Computed values

- tungsten oxide (WO₃) (P4/nmm, no. 129), shear strain of +1.5% between the [001] and [110] directions: DFT (PBE) mean nearest-neighbour distance 1.841 Å, maximum first-shell bond length around tungsten 1.914 Å
- W3MoO12 (Pmmm), -0.5% uniaxial strain along [100]: DFT (PBE) maximum first-shell bond length around oxygen 1.915 Å, average transverse strain 0.035 %
- tantalum niobium nitride (TaNb₅N₆) (P6̄m2, no. 187), +2.4% (0001) biaxial strain: DFT (PBE) N(E) within ~0.4 eV of E_F 0.247 states/eV per atom, total energy per atom referenced to zero strain 25.70 meV atom⁻¹, mean in-plane normal stress in the tension-positive convention 15.53 GPa
- Fe₂OF₃ (Cmcm, no. 63): PBE+U (remark: not the ground state) magnetic moment 1.50 μ_B/atom